First-principles data

We ran GGA-PBEsol on anatase HfO2 (space group I41/amd) and found that its energy relative to the Pbca structure is 30.22 meV/atom.

When hexagonal WO$_{3}$ (space group P6/mmm) is calculated with LDA, the energy relative to the Pbca structure is 27.97 meV/atom.

We ran PW91 on hexagonal CdSb (space group P6$_{3}$mc) (remark: doubtful: it includes the strain energy of another functional's geometry) and found that its energy relative to the Pbca structure is 196.2 meV/atom.

When TiO$_{2}$(B) (space group C2/m) is calculated with LDA, the energy relative to the Pbca structure is 8.83 meV/atom.